First-principles data

[rev-vdW-DF2] c-C(CHCH2)CHCHCHCHCH/Mo(321): nearest surface Mo distance from adsorbate C = 2.21 angstrom, maximum C-C bond length within the adsorbate = 1.48 angstrom
[r2SCAN+rVV10] pristine TiN(100), TiCl4 adsorbed on a full inhibitor layer of acetylacetone (enol) (bound by Hacac → C5H7O2* + ½ H2; 3.4 per nm²), 1.78 nm² periodic slab model (remark: the adsorbed precursor is ionized, so this holds only at about one per cell): shortest Cl–H distance between the molecule and an inhibitor (Cl in the molecule, H in the inhibitor) = 2.71 angstrom, z(Ti, precursor) − z(top heavy atom, undisturbed layer) = 3.3 angstrom, net Bader charge of the adsorbed molecule = -0.59 e
[r2SCAN meta-GGA] wurtzite GaN (space group P63mc), O on N's site next to a vacancy of Ga, in its lowest form at each charge (remark: not checked against measurements): relaxation volume (charge state -1, electron reservoir at the VBM) = 1.2 Å3, ΔV_rel (q = -1, E_F = E_C) = -4.5 Å3, ∂E^f/∂ε_biax, (001) plane, tensile ε > 0, q = -1, E_F = VBM = 2 meV/%, lowest slope of formation energy vs. tensile strain among defect orientations, uniaxial stress along [100], charge -1, Fermi level at the valence band maximum = -18 meV/%, formation energy change per unit tensile strain under [100] uniaxial stress, highest value over orientations, q = -1, E_F at the valence band maximum = 29 meV/%
[r2SCAN meta-GGA] antipolar orthorhombic (Pbca) Hf0.5Zr0.5O2 with Ga on 6.25% of the cation sites and compensating vacancies on 1.56% of the O sites, clamped to the polar phase's (111) plane at +3% biaxial strain, in its own lowest orientation, one quasi-random Hf15Zr15Ga2O63 cell (remark: not checked against measurements): E − E(monoclinic film) = 51.8 meV per formula unit
[HSE06 hybrid DFT] regular Ge-Ge bond near the Ge(001)/GeO2 interface (nitrided GeO2), 1.1 Å into the Ge from interface 2, total charge 0, reaction: among the atoms of Ge-Ge + HF, a step that breaks Ge-Ge and F-H and forms Ge-H, Ge-H and Ge-F (remark: one path at one site in one model; not checked against measurements): initial-state energy, E_IS, with the lone neutral site and HF in the gas phase as the energy zero = 0.19 eV, ΔE_FS vs. neutral site + HF(g) = 0.95 eV
[optB88-vdW//r2SCAN+rVV10] amorphous SiO2 with 4.1×10¹⁴ OH/cm², reaction [CHO2]* + MoO2Cl2 → Cl* + [CHO2]MoO2Cl at a full inhibitor layer of HCOOH (bound by HCOOH + OH* → CHO2* + H2O; 4.1 per nm²), 1.45 nm² periodic slab model (remark: not checked against measurements; one patch of a glass that a learned potential made; the slab has a lower form): reaction energy with the products still adsorbed, referenced to the separated reactants = -0.33 eV, E(separated products) − E(separated reactants) = 0.43 eV
[harmonic transition-state theory on optB88-vdW//rev-vdW-DF2] the reaction NH3* → NH2* + H* on Ir(111) precovered with 5.8 NH per nm², 1.03 nm² cell (remark: the same calculation in rev-vdW-DF2 missed its lab check on clean surfaces' barriers): log10 k_f(200 °C) in s⁻¹ = 3.2, log10 k_f(300 °C) in s⁻¹ = 4.8, log10 k_f(400 °C) in s⁻¹ = 6.0, lg(k_rev/s⁻¹) at 300 °C, site-normalised, unit coverages = 7.9, log10(s_r) at 300 °C, with s_r the reactive sticking coefficient without blocking by the layer = -6.4
[DFT (PBEsol)] tetragonal (P42/nmc) Hf0.5Zr0.5O2 with In on 3.12% of the cation sites and Ta on 3.12% of the cation sites, stress-free, one quasi-random Hf15Zr15InTaO64 cell (remark: the same calculation in r2SCAN+rVV10 missed its lab check; the cell is held, and may deform if free): direction-averaged clamped-strain static permittivity = 80.2, ε_min^S (static, smallest principal value) = 18.9, intermediate principal static dielectric constant at constant strain = 105.1, largest eigenvalue of the static dielectric tensor at fixed strain = 116.6
[PBEsol + Boltzmann transport] Pnma Rh2Si(010) with a flat, clean surface, p(1×1) cell (remark: the same calculation in r2SCAN missed its lab check on pure metals): surface diffuseness 1 − p (0 = fully specular) = 0.472, dρ/d(1/t) per surface in the thick-film limit, averaged over transport directions = 10.71 μΩ cm nm, thickness-normalized surface resistivity contribution, Δρ·t per surface, thick film, [100] current direction = 15.02 μΩ cm nm, thickness-normalized surface resistivity contribution, Δρ·t per surface, thick film, [001] current direction = 6.48 μΩ cm nm, non-specularity 1 − p of electron scattering, unrelaxed geometry (0 if specular) = 0.480, thickness-normalised excess resistivity Δρ·d for one surface of a thick film, 100% diffuse scattering = 22.71 μΩ cm nm
[LAK on r2SCAN geometries] amorphous In-Ga-Zn-O (In:Ga:Zn = 1:1:4), Zn atom (bonded to 4 O; 3.49 Å from the defect) at an O vacancy holding one H (charge -1; as H on metal; the missing O was bonded to 1 In and 3 Zn; nearest metals Ga at 1.5 Å, In at 1.8 Å, Zn at 2.5 Å, Zn at 2.6 Å and Zn at 3.3 Å) (remark: such values missed their lab check; a learned potential made the glass; metals trap two of the electrons, and in HSE06 such forms are almost never as stable as charge +1): ⁶⁷Zn NQCC (C_Q) = 14.1 MHz
[r2SCAN meta-GGA] a-Ga2O3, O atom (bonded to 3 Ga; 3.87 Å from the defect) at interstitial H (charge +1; as a hydroxyl; nearest metals Ga at 2.5 Å, Ga at 2.6 Å, Ga at 2.6 Å, Ga at 3.2 Å and Ga at 3.3 Å) (remark: not checked against measurements; a learned potential made the glass; without the cell's charged background, about 0.2 eV higher per unit of positive charge; with the core hole its sign may differ): initial-state contribution to the O 1s binding energy shift from the average over O atoms in the defect-free film = 0.52 eV, O 1s binding energy shift in the initial-state approximation, relative to the same atom without the defect = 0.19 eV
[r2SCAN-D4//ωB97X-D3(BJ)] gaseous Co(CO)2(NO)(PH3), name: dicarbonyl(nitrosyl)(phosphine)cobalt (remark: not checked against measurements): IE_v = 8.11 eV, adiabatic ionization potential = 8.03 eV, electron affinity (adiabatic) = 0.96 eV, E(neutral) − E(anion) at the anion's equilibrium geometry = 1.60 eV
[r2SCAN on r2SCAN+rVV10 geometries] gaseous bismuth trichloride (BiCl3), Cl atom (bonded to Bi; one of 3 alike), molecule in isolation: Bader charge on Cl in the ground state = -0.52 e, Bader charge on Cl in the core-hole state, including the charge of the hole = 0.12 e
[DFT (PBEsol)] the Σ13 (510)[001] symmetric tilt grain boundary in fcc Au (remark: the same calculation in r2SCAN missed its lab check): GB energy = 0.548 J/m²
[r2SCAN+rVV10] polar Pca2₁ phase of Hf0.5Zr0.5O2 with 12.5 cat.% B and compensating vacancies on 3.12% of O sites, zero stress, one Hf14Zr14B4O62 special quasirandom structure (SQS): mass density ρ = 7.477 g/cm3, effective polar phonon frequency = 305 cm-1
[r2SCAN+rVV10//rev-vdW-DF2] the reaction Al(CH3CH(CH2)CH3)F* → AlF* + CH3CH(CH2)CH3* on Al/Ni-terminated NiAl(110) (remark: this method puts whole depositions too far uphill): ΔE_rxn (species adsorbed separately) = 0.71 eV
[ωB97M-V/SMD//B3LYP-D4] aqueous oxidation of the Si-C bond of Si(OH)3-CH2SiH3 (a cluster model of SiC or SiCO) by peracetic acid, multistep oxidation in 1 M etchant with 3 extra explicit solvent waters (remark: this method missed its lab check): electronic energy change on forming the reactant complex from the isolated reactants = -51.6 kJ/mol, ΔE_elec of TS1 (Si–O formation, H transfer) vs. separated reactants = 39.3 kJ/mol, E_elec rel. to isolated reactants (INT, adduct) = -10.1 kJ/mol, relative electronic energy of the product complex (separated reactants set to zero) = -370.7 kJ/mol
[CCSD(T)//ωB97X-D3(BJ)] gas-phase DEA reaction Zn(GeH3)Cl + e⁻ → Zn(GeH3) + Cl⁻ (remark: not checked against measurements): thermochemical reaction threshold ΔE(0 K) = 1.08 eV
[r2SCAN meta-GGA] amorphous In-Zn mixed oxide with a molar In-to-Zn ratio of 5:1, O atom (bonded to 3 In; 3.12 Å from the defect) at interstitial H (charge -1; as a hydroxyl; nearest metals Zn at 2.5 Å, In at 2.6 Å, In at 2.8 Å, In at 2.9 Å and In at 2.9 Å) (remark: not checked against measurements; a learned potential made the glass; it may ionize in a larger cell; metals trap two of the electrons, and in HSE06 such forms are almost never as stable as charge +1; includes a lasting rearrangement of the glass; without the cell's charged background, about 0.2 eV higher per unit of positive charge; with the core hole its sign may differ): initial-state contribution to the O 1s binding energy shift from the average over O atoms in the defect-free film = -0.09 eV, O 1s binding energy shift in the initial-state approximation, relative to the same atom without the defect = -0.13 eV
[scalar-relativistic r2SCAN] isolated neutral Kr–Ba atom pair, lowest-energy electronic solution found: HOMO eigenvalue at an interatomic distance of 3.75 Å = -3.07 eV, HOMO eigenvalue at an interatomic distance of 4 Å = -3.12 eV
[r2SCAN+rVV10] 1T-SnS2 monolayer, free-standing, with one top-side S point vacancy and one Cu atom (remark: this method missed its lab check): binding energy at the most stable site, relative to the free atom (positive = bound) = 4.07 eV, ΔE_TS for atom permeation, referenced to the gas-phase atom = -2.18 eV, most favorable site energy measured from bulk copper = 0.07 eV, saddle-point energy for Cu permeation through the sheet, relative to bulk Cu = 1.96 eV, most favorable site energy, adatom on the perfect sheet as reference = -0.90 eV, energy at the top of the pass-through path measured from the adatom state on the pristine monolayer = 0.98 eV
[r2SCAN meta-GGA] copper (space group Fm-3m, no. 225), vacancy-mediated aluminum diffusion, substituting for Cu, as a complex with a vacant Cu site (remark: not checked against measurements): activation energy for migration in three dimensions = 0.77 eV, peak energy of the highest impurity–vacancy exchange step, measured from the most strongly bound impurity–vacancy pair = 0.67 eV, solute–vacancy binding energy (positive = attractive) = 0.05 eV
[LC-ωPBE-D3(BJ)/SMD//B3LYP-D4] aqueous oxidation of the Si-Si bond of Si(OH)-Si under the dimer of a nine-atom cage cut from Si(100) and capped with H (a cluster model of silicon) by peracetic acid, multistep oxidation in 1 M etchant with 3 extra explicit solvent waters (remark: this method missed its lab check): Gibbs free energy of the reactant complex relative to the separated reactants at 25 °C = 11.6 kJ/mol, G_rel of the 1st TS (Si–O formation with 2-fold H transfer, 25 °C, separated reactants as reference) = 82.2 kJ/mol, ΔG(INT) vs. separated reactants (adduct, 25 °C) = 84.2 kJ/mol, G_rel of TS2 (Si–O formation, Si–Si and O–O scission, 25 °C, zero at isolated reactants) = 94.9 kJ/mol, relative free energy of the product complex (PC) at 25 °C, with the sum of the isolated reactants set to zero = -492.9 kJ/mol
[ωB97M-V//r2SCAN+rVV10] SiH3(NEt2) adsorbed on bare monoclinic HfO2(-111), intact molecule, surface coverage 0.76 nm^-2 (remark: not checked against measurements): electronic adsorption energy ΔE_ads, exothermic negative = -2.00 eV